Simulation summary

r²SCAN predicts that Hf2MoO4(PO4)2 (space group Pbcn) has an average volume of hafnium atoms by Bader partitioning of 10.0 Å^3, an average volume of molybdenum atoms by Bader partitioning of 11.6 Å^3, an average volume of phosphorus atoms by Bader partitioning of 2.7 Å^3 and an average volume of oxygen atoms by Bader partitioning of 17.7 Å^3.
r²SCAN predicts that Ni₂TaB₄ (space group Immm) has an average volume of tantalum atoms by Bader partitioning of 10.6 Å^3, an average volume of nickel atoms by Bader partitioning of 9.6 Å^3 and an average volume of boron atoms by Bader partitioning of 7.5 Å^3.
r²SCAN gives SnMg₂LaGe (space group I4mm) an average volume of lanthanum atoms by Bader partitioning of 25.9 Å^3, an average volume of magnesium atoms by Bader partitioning of 7.4 Å^3, an average volume of tin atoms by Bader partitioning of 43.2 Å^3 and an average volume of germanium atoms by Bader partitioning of 38.8 Å^3.
r²SCAN predicts that Co₂ZrGe₂ (space group I4/mmm) has an average volume of zirconium atoms by Bader partitioning of 14.6 Å^3, an average volume of cobalt atoms by Bader partitioning of 12.7 Å^3 and an average volume of germanium atoms by Bader partitioning of 16.4 Å^3.
r²SCAN+rVV10 gives Bi₃Mg₄ (space group I-43d) an average volume of magnesium atoms by Bader partitioning of 7.8 Å^3 and an average volume of bismuth atoms by Bader partitioning of 49.4 Å^3.
r²SCAN+rVV10 gives BeAgKBr₄ (space group P2₁/m) an average volume of potassium atoms by Bader partitioning of 21.8 Å^3, an average volume of silver atoms by Bader partitioning of 20.6 Å^3, an average volume of beryllium atoms by Bader partitioning of 2.1 Å^3 and an average volume of bromine atoms by Bader partitioning of 36.0 Å^3.
r²SCAN predicts that Mg5Ru (space group C2/m) has an average volume of magnesium atoms by Bader partitioning of 10.7 Å^3 and an average volume of ruthenium atoms by Bader partitioning of 61.9 Å^3.
r²SCAN+rVV10 predicts that Ag₂K₃Cl₇ (space group I4/mmm) has an average volume of potassium atoms by Bader partitioning of 22.4 Å^3, an average volume of silver atoms by Bader partitioning of 15.2 Å^3 and an average volume of chlorine atoms by Bader partitioning of 30.9 Å^3.
r²SCAN gives Al₄Ag₃Ba₂Ge (space group P-4m2) an average volume of barium atoms by Bader partitioning of 26.4 Å^3, an average volume of silver atoms by Bader partitioning of 29.1 Å^3, an average volume of aluminum atoms by Bader partitioning of 16.2 Å^3 and an average volume of germanium atoms by Bader partitioning of 29.0 Å^3.
r²SCAN+rVV10 predicts that BiCmCl₆ (space group C2) has an average volume of bismuth atoms by Bader partitioning of 20.2 Å^3, a Bader basin volume averaged over Cm sites of 19.3 Å^3 and an average volume of chlorine atoms by Bader partitioning of 33.9 Å^3.
r²SCAN+rVV10 predicts that CeAg2SnBr8 (space group P2/m) has an average volume of silver atoms by Bader partitioning of 19.9 Å^3, an average volume of cerium atoms by Bader partitioning of 20.4 Å^3, an average volume of tin atoms by Bader partitioning of 20.4 Å^3 and an average volume of bromine atoms by Bader partitioning of 36.3 Å^3.
r²SCAN predicts that Al₄Pd₄Ba₃ (space group Immm) has an average volume of barium atoms by Bader partitioning of 24.4 Å^3, an average volume of palladium atoms by Bader partitioning of 29.1 Å^3 and an average volume of aluminum atoms by Bader partitioning of 15.1 Å^3.
r²SCAN gives FeTlS₂ (space group C2/m) an average volume of thallium atoms by Bader partitioning of 30.4 Å^3, an average volume of iron atoms by Bader partitioning of 11.2 Å^3 and an average volume of sulfur atoms by Bader partitioning of 28.3 Å^3.
r²SCAN gives Pd₂NdO₄ (space group I4₁/a) an average volume of neodymium atoms by Bader partitioning of 15.4 Å^3, an average volume of palladium atoms by Bader partitioning of 13.8 Å^3 and an average volume of oxygen atoms by Bader partitioning of 11.2 Å^3.
r²SCAN predicts that Hf2CoSb (space group P21/m) has an average volume of hafnium atoms by Bader partitioning of 15.3 Å^3, an average volume of cobalt atoms by Bader partitioning of 19.1 Å^3 and an average volume of antimony atoms by Bader partitioning of 27.7 Å^3.
r²SCAN predicts that FeNbP₂ (space group Pnma) has an average volume of niobium atoms by Bader partitioning of 12.7 Å^3, an average volume of iron atoms by Bader partitioning of 10.4 Å^3 and an average volume of phosphorus atoms by Bader partitioning of 16.4 Å^3.
r²SCAN predicts that CoSc₂ (space group I4/mcm) has an average volume of scandium atoms by Bader partitioning of 14.2 Å^3 and an average volume of cobalt atoms by Bader partitioning of 27.8 Å^3.
r²SCAN+rVV10 predicts that Rb2KAlP2 (space group Ibam) has an average volume of rubidium atoms by Bader partitioning of 31.4 Å^3, an average volume of potassium atoms by Bader partitioning of 21.1 Å^3, an average volume of aluminum atoms by Bader partitioning of 7.1 Å^3 and an average volume of phosphorus atoms by Bader partitioning of 43.6 Å^3.
r²SCAN gives Hf₂Mg (space group I4/mmm) an average volume of magnesium atoms by Bader partitioning of 9.6 Å^3 and an average volume of hafnium atoms by Bader partitioning of 28.7 Å^3.
r²SCAN predicts that Ga₄La₃Ge₄ (space group P2/m) has an average volume of lanthanum atoms by Bader partitioning of 23.5 Å^3, an average volume of gallium atoms by Bader partitioning of 20.7 Å^3 and an average volume of germanium atoms by Bader partitioning of 26.3 Å^3.
r²SCAN predicts that RuMn₃Ti₂ (space group P6₃/mmc) has an average volume of titanium atoms by Bader partitioning of 11.0 Å^3, an average volume of manganese atoms by Bader partitioning of 14.0 Å^3 and an average volume of ruthenium atoms by Bader partitioning of 20.9 Å^3.
r²SCAN predicts that Sc3HfTi2N6 (space group C2/m) has an average volume of scandium atoms by Bader partitioning of 8.6 Å^3, an average volume of hafnium atoms by Bader partitioning of 10.3 Å^3, an average volume of titanium atoms by Bader partitioning of 8.1 Å^3 and an average volume of nitrogen atoms by Bader partitioning of 12.7 Å^3.
r²SCAN gives GaMo₂B (space group P6₃/mmc) an average volume of molybdenum atoms by Bader partitioning of 14.4 Å^3, an average volume of gallium atoms by Bader partitioning of 16.0 Å^3 and an average volume of boron atoms by Bader partitioning of 9.2 Å^3.
r²SCAN gives Sn₂Ga₂Zn (space group P4/mbm) an average volume of zinc atoms by Bader partitioning of 17.7 Å^3, an average volume of gallium atoms by Bader partitioning of 19.4 Å^3 and an average volume of tin atoms by Bader partitioning of 28.2 Å^3.